Simulation summary

[HSE06 (partly with r²SCAN force constants) + T-matrix and Boltzmann transport] elemental silicon-I, substitutional rhodium (Rh_Si), neutral charge state, 1 unpaired electron, defect concentration 1 × 10²⁰ cm⁻³ (remark: the same calculation in r2SCAN missed its lab check; leaves out scattering by the defect's spin or reorientation; rough, as its electronic state depends on the k-points): mean phonon-defect scattering rate from the force-constant change alone (1 THz) = 11 ns⁻¹, mean phonon-defect scattering rate from the force-constant change alone (1.5 THz) = 560 ns⁻¹, mean phonon-defect scattering rate from the force-constant change alone (2 THz) = 250 ns⁻¹, mean phonon-defect scattering rate from the force-constant change alone (3 THz) = 53 ns⁻¹, mean phonon-defect scattering rate from the force-constant change alone (4 THz) = 110 ns⁻¹, mean phonon-defect scattering rate from the force-constant change alone (6 THz) = 100 ns⁻¹
[transition-state theory with Eckart tunneling on PBE0-D3(BJ)//ωB97X-D3(BJ)] gas-phase silylation Ni(CH2CHCH2)Cp + SiHCl3 → Ni(SiCl3)Cp + CH3CHCH2 (remark: not checked against measurements; part of the path wasn't followed, so the barrier may be higher; needs a change of spin, so may be far slower): log10 of the rate constant in cm³ molecule⁻¹ s⁻¹ (100 °C, singlet path, high-pressure limit) = -21.3, log10 of the rate constant in cm³ molecule⁻¹ s⁻¹ (200 °C, singlet path, high-pressure limit) = -20.0, log10 of the rate constant in cm³ molecule⁻¹ s⁻¹ (300 °C, singlet path, high-pressure limit) = -19.1, log10 of the rate constant in cm³ molecule⁻¹ s⁻¹ (400 °C, singlet path, high-pressure limit) = -18.4
[DFT-r2SCAN] N5 Ta4 (I4/m), hafnium interstitial migration (remark: not checked against measurements): migration barrier (along [001]) = 5.39 eV, upper bound on the migration barrier (in all three dimensions) = 5.50 eV, solution energy at the highest saddle (against bulk Hf) = 4.57 eV
[RPBE] isolated Rh(ads) at step B (triangular microfacet) of Pd(111) (remark: the same calculation in r2SCAN+rVV10 missed its lab check on barriers; the adatom is metastable, as it's lower once it enters or rearranges the surface; the slab's magnetism may be an artefact): hopping barrier on the upper terrace = 0.081 eV, hopping barrier along the step's foot = 0.393 eV, barrier for descending the step by a hop, from its upper edge = 0.611 eV, Ehrlich-Schwoebel barrier by a hop (descent saddle less terrace saddle) = 0.507 eV, barrier for descending the step by exchange, from its upper edge = 0.078 eV, Ehrlich-Schwoebel barrier by exchange (descent saddle less terrace saddle) = -0.027 eV
[RPBE//r²SCAN+rVV10] chlorinated α-Al2O3(0001), 5.1 Cl (terminal) and 5.1 OH (bridging) per square nanometre, reaction O-H* + HfCl4 → O-HfCl3* + HCl (first ligand exchange), periodic cell with a 1.37 nm² cross section (remark: not checked against measurements): adsorption energy before reaction (negative if bound) = 0.95 eV, reaction energy (from the separated reactants to the separated products) = 2.86 eV, reaction energy (from the separated reactants to the separated products, at the best site found) = 3.20 eV, reaction energy (from the separated reactants to the adsorbed products, before desorption) = 3.91 eV
[DFT-HSE06] monoclinic ZrO2 (P21/c), Ge on Zr's site next to Ta on Zr's site, in its lowest form at each charge (remark: not checked against measurements): lowest principal value of the elastic dipole (positive if it expands the crystal) (charge -1, Fermi level at the valence band top) = 1.0 eV, middle principal value of the elastic dipole (positive if it expands the crystal) (charge -1, Fermi level at the valence band top) = 2.8 eV, highest principal value of the elastic dipole (positive if it expands the crystal) (charge -1, Fermi level at the valence band top) = 8.8 eV
[LAK on r²SCAN geometries] amorphous In-Ga oxide (In:Ga = 1:5), Ga atom (bonded to 5 O; 3.05 Å from the defect) at an O vacancy holding one H (charge -1; as H on metal; the missing O was bonded to 3 Ga; nearest metals Ga at 1.6 Å, Ga at 1.8 Å, Ga at 2.5 Å, Ga at 3.4 Å and Ga at 3.6 Å) (remark: such values missed their lab check; a learned potential made the glass; metals trap two of the electrons, and in HSE06 such forms are almost never as stable as charge +1; the sign means little, as η is near 1): quadrupole coupling C_Q of ⁷¹Ga = 12.3 MHz
[DFT-HSE06] SiO2-covered Si(001) (model #2), Si atom (bonded to 3 O at 1.61 to 1.65 Å and 1 Si at 2.49 Å; 1.2 Å from the defect's centre; 5.6 Å into the amorphous SiO2 from the other interface) at an O vacancy (charge 0; 5.2 Å into the amorphous SiO2 from the interface) in a stack (remark: one small model of the interface): intrinsic-atomic-orbital (IAO) charge of Si (ground state) = 1.40 e
[ωB97M-V//ωB97X-D3(BJ)] reactant-side complex (gas-phase protolysis, Al(C2H5)3 + CH3SH → Al(C2H5)2(CH3S) + C2H6), spin multiplicity 1 (remark: not checked against measurements): enthalpy at 298 K relative to the separated reactants = -60.3 kJ/mol
[r²SCAN on HSE06 geometries] hafnium zirconate (HfZrO4) (Pc), defect pair of a lanthanum substitutional on hafnium and an yttrium substitutional on zirconium (La_Hf–Y_Zr), polar orthorhombic phase, Hf and Zr in alternate (001) planes, charge -1, spin 1/2, about C1 symmetry, nucleus: Zr with 7 O at 2.04 to 2.22 Å, 3.19 Å from the atom with the most spin (remark: this charge is never the stable one; the defect's images may have set the spin's place): quadrupole coupling eQVzz/h of ⁹¹Zr = 18.7 MHz, net spin on the atom (in its Voronoi cell) = -0.006 electrons
[r²SCAN on r²SCAN+rVV10 geometries] O(2×2)/Ru(0001) surface with hcp-site O at 1/4 ML coverage, intact adsorbed ZnEt2, θ = 0.57 nm⁻² (remark: at best metastable, as a reacted form is lower): work function with the adsorbate = 4.82 eV
[HSE06-D3(BJ)//r²SCAN+rVV10] clean rutile-type SnO2(110), etch step CCl4(g) → CCl3 (near the surface, with no covalent bond to it) + Cl (on 1 Sn), where the CCl3 is held as a cation (CCl4 breaking its C-Cl bond), periodic slab with a lateral area of 1.29 nm² (remark: not checked against measurements; sensitive to the slab's thickness): adsorption energy before reaction (negative if bound) = -0.93 eV
[HSE06 on r²SCAN geometries] amorphous In-Ga-Zn-O (In:Ga:Zn = 3:2:1), Ga atom (bonded to 5 O; 2.49 Å from the defect) at an O vacancy holding two H (charge +2; as one H on metal and a hydroxyl; the missing O was bonded to 2 In and 2 Ga; nearest metals Ga at 1.7 Å, In at 2.3 Å, In at 2.4 Å, Ga at 2.6 Å and In at 3.5 Å) (remark: such values missed their lab check; a learned potential made the glass): quadrupole coupling C_Q of ⁷¹Ga = -19.4 MHz
[DFT-HSE06] wurtzite aluminium nitride (P6_3mc), defect pair of an yttrium substitutional on aluminum and a vacancy on the aluminum sublattice (Y_Al–V_Al), charge -1, spin 1, about Cs symmetry, nucleus: N with 4 Al at 1.88 to 1.89 Å, 2.89 Å from the atom with the most spin, mean of 2 alike: principal ¹⁴N hyperfine value (smallest in size) = 0.64 MHz, principal ¹⁴N hyperfine value (middle in size) = 0.65 MHz, principal ¹⁴N hyperfine value (largest in size) = 3.41 MHz, core-polarization part of the isotropic ¹⁴N hyperfine coupling = -0.83 MHz
[DFT-r2SCAN] niobium trialuminide (NbAl3) (I4/mmm), (101) facet, Al3Ti-type (D0_22), relaxed 1×1 slab of 17.5 Å, cut across a 0.87 Å interlayer spacing, Al termination on both faces, on one face the Nb site 1.59 Å under the topmost atom (remark: r2SCAN probably overstates the clean faces' magnetism): outward displacement from the bulk site = 0.03 Å, lateral displacement from the bulk site = 0.00 Å, Bader charge = -0.38 e, shortest Nb-Al distance = 2.721 Å
[rev-vdW-DF2] clean 2×1-reconstructed Si0.25Ge0.75(001) surface, band of the Si-Si stretch of SiH bonded to two Cl and Si (mixed with the symmetric Si-Cl stretch of Cl bonded to Si; motion of the slab's own bonds; one mode per cell) at the reacting site after the step SiH2Cl2(g) → SiHCl2* + H* (at the two atoms of one dimer (bare Si and bare Si)), lateral cell size 2.5 nm² (remark: the product may have lower forms): mean length of the stretching bonds = 2.327 Å
[DD-PBE0 on HSE06 geometries] ZB gallium monoarsenide, defect pair of an oxygen substitutional on arsenic and a selenium substitutional on arsenic (O_As–Se_As), charge +1, spin 1/2, about Cs symmetry, nucleus: As with 4 Ga at 2.45 to 2.46 Å, 6.22 Å from the atom with the most spin, mean of 2 alike (remark: this charge is never the stable one): net spin on the atom (in its Voronoi cell) = 0.019 electrons
[RPBE] diffusion of fluorine along a Σ7 (321)[-111] symmetrical tilt grain boundary in face-centered cubic rhodium (remark: the same calculation in r2SCAN missed its lab check): energy of the substitutional F above the most stable state of F there = 0.00 eV, energy of the pair of substitutional F and a vacancy on Rh sites above the most stable state of F there = 0.28 eV, energy of the interstitial F above the most stable state of F there = 0.70 eV
[DD-RSH-CAM] quartz-type germanium(IV) oxide, interstitial nickel (Ni_i) (remark: a lower state may be missing; a charge may not be stable; the carriers may be the host's own; this method missed its lab check): highest stable charge = 4 e
[HSE06-D3(BJ)//r²SCAN+rVV10] GaP(001)-2×2:H, neutral Cd atom on Ga's site, every dimer bearing a single H, lateral cell area of 1.18 nm² (remark: r2SCAN+rVV10 missed its lab check; its electronic state is in doubt): segregation energy from the tenth atomic layer to the sixth atomic layer (negative if favourable) = 0.01 eV
[binary-encounter-Bethe (BEB) theory on G0W0 levels//ωB97X-D3(BJ)] gaseous IrCp(CO)(NH3), name: ammine(carbonyl)(cyclopentadienyl)iridium (remark: not checked against measurements): electron-impact ionization rate coefficient (Maxwellian electrons, kT = 2 eV) = 2.9e-15 m³/s, electron-impact ionization rate coefficient (Maxwellian electrons, kT = 3 eV) = 1.4e-14 m³/s, electron-impact ionization rate coefficient (Maxwellian electrons, kT = 5 eV) = 5.9e-14 m³/s, electron-impact ionization rate coefficient (Maxwellian electrons, kT = 10 eV) = 2.3e-13 m³/s
[r²SCAN on HSE06 geometries] monoclinic HfO2 (P21/c), Al on Hf's site next to W on Hf's site, charge -1, spin 1, about C1 symmetry, nucleus: Al with 6 O at 1.85 to 2.12 Å, part of the defect, 3.35 Å from the atom with the most spin (remark: the sign means little, as η is near 1): quadrupole coupling eQVzz/h of ²⁷Al = 2.41 MHz
[one-shot HSE06 on r²SCAN+rVV10 orbitals and geometries] unsupported (101) nanosheet comprising 6 cationic layers of t-ZrO2 (P42/nmc), indexed on a 3.6 × 3.6 × 5.2 Å cell, 2 H2O adsorbed on each face, 2 Gd substituting for Zr and 1 O vacancy per 45 Å² cell, dopants in the central layers (remark: not checked against measurements): solution energy (taking up bixbyite Gd2O3 and giving off monoclinic ZrO2) = -0.113 eV per Gd
[DFT-r2SCAN] rock-salt magnesium monoxide, defect pair of a boron substitutional on magnesium and a titanium substitutional on magnesium (B_Mg–Ti_Mg), charge -1, Cs symmetry, local vibrational mode: the only one, mainly a stretch of O-B (remark: its lab check passed, but had no case like this): harmonic wavenumber = 1062 cm-1, harmonic wavenumber (¹⁰B in place of ¹¹B at the defect's B) = 1089 cm-1, harmonic wavenumber (¹⁸O in place of ¹⁶O at an O 1.37 Å from the defect's B) = 1035 cm-1
[r²SCAN+rVV10] OH-bearing a-SiO2 + 0.7 HCl(ads)/nm² in a rearranged geometry, lateral cell area of 1.45 nm² (remark: a rebuilt layer, which a real surface needn't reach; from a provisional projection; one patch of a glass that a learned potential made): mean H-O ICOHP (added H bonded to 1 O) = -9.27 eV, mean H-O bond order ICOBI (added H bonded to 1 O) = 0.75
[optB88-vdW//rev-vdW-DF2] SiH3SiH2SiH2 adsorbed on Si-terminated CoSi2(111) precovered with 2.7 Me-amd per nm², 1.49 nm² cell, Me-amd: N,N'-dimethylacetamidinate (remark: the same calculation in rev-vdW-DF2 missed its lab check on clean surfaces; the layer has a lower arrangement that the search missed): formation energy (against SiH4(g) and H2(g)) = -1.00 eV
[r²SCAN+rVV10] interstitial oxygen near the interface between amorphous HfO2 and monolayer WS2, 0.1 Å into the monolayer WS2 from interface 1, bonded to 1 S at charge 0, bonded to 1 H + 1 Hf at charge -2, Fermi level at the VBM of monolayer WS2, against O2 molecules (remark: one site in one model; not checked against measurements): formation energy (charge 0) = -0.81 eV
[rev-vdW-DF2//r²SCAN+rVV10] fluorine-terminated bixbyite-type Y2O3(111) with a F surface density of 3.1 nm⁻², reaction Y(NMe2)* + F* + HNMe2(g) → Y(NMe2)2* + HF(g) at a top Y atom (originally bonded to 3 O and 3 F), lateral cell area of 1.94 nm² (remark: not checked against measurements; a state may be metastable): reaction energy of the ligand's uptake = 2.09 eV
[r²SCAN+rVV10] free-standing rock-salt (Fm-3m) ZnO(110) slab with 10 cation layers, 3 adsorbed HF per face in a 2×2 cell (51 Å²) (remark: not checked against measurements): mean bond length of OH bound to 2 cations (at the surface) = 1.94 Å, mean Bader charge of OH bound to 2 cations (at the surface) = -0.61 e, mean bond length of OH bound to 3 cations (at the surface) = 2.05 Å, mean Bader charge of OH bound to 3 cations (at the surface) = -0.64 e
[HSE06 on r²SCAN+rVV10 geometries] P42/nmc-phase Hf0.5Zr0.5O2 whose cation sites are 6.25% Li and whose O sites are 4.69% vacant, the vacancies compensating the dopant, relaxed lattice parameters and positions (zero stress), one Hf15Zr15Li2O61 SQS, no configurational averaging (remark: not checked against measurements; the polar phase is strongly distorted; the tetragonal cell is distorted, and is tetragonal only on average; nearer to cubic than to tetragonal): highest filled level relative to the polar Pca21 phase's (aligned at the anions) = -0.02 eV, lowest empty level relative to the polar Pca21 phase's (aligned at the anions) = 0.01 eV
[LAK on r²SCAN geometries] amorphous InGaZnO4 of low density (4.75 g/cm³), In atom (neighbours O at 2.06, 2.18 and 2.18 Å; nearest metal Ga at 2.97 Å; 3.76 Å from the defect) with the most spin in its sphere at an O vacancy holding one H (charge 0; as H on metal; the missing O was bonded to 1 In, 1 Ga and 1 Zn; nearest metals In at 2.1 Å, Zn at 2.1 Å, Ga at 3.0 Å, Ga at 3.5 Å and Zn at 3.7 Å) (remark: a learned potential made the glass; this form is never the stable one in HSE06): net s spin on the atom (in its PAW sphere) = 0.227 electrons, net p spin on the atom (in its PAW sphere) = 0.099 electrons, net d spin on the atom (in its PAW sphere) = -0.007 electrons
[DFT-r2SCAN] magnesium aluminium oxide spinel (Fd-3m), tungsten substitutional on magnesium (W_Mg) (remark: this charge state isn't settled): Bader charge of the W atom (defect charge -1) = 0.70 e